{"compound": "fluorinated monoclinic ZrO2(-111), with 18.0 F per nm²", "system": "ligand transfer F* + AlCl(CH3)2 → Cl* + AlF(CH3)2, which hands Cl to a top Zr atom (originally bonded to 5 F and 3 O), 1.33 nm² cell", "method": "r²SCAN+rVV10", "remark": "the starting site has a lower form; the surface is metastable, as it has a lower form", "q_Bader(Zr, reacting atom) at the TS [e]": 2.77, "q_Bader(F, reacting atom) at the TS [e]": -0.85, "q_Bader(Al, reacting atom) at the TS [e]": 2.40, "q_Bader(Cl, reacting atom) at the TS [e]": -0.66}